{"compound": "germanium", "system": "substitutional yttrium impurity", "method": "DD-RSH-CAM", "shortest Y–Ge bond length, q = 0 [Å]": 2.75, "yttrium displacement from the lattice site in the 0 charge state [Å]": 1.14, "shortest Y–Ge bond length, q = -1 [Å]": 2.78, "yttrium displacement from the lattice site in the -1 charge state [Å]": 1.18}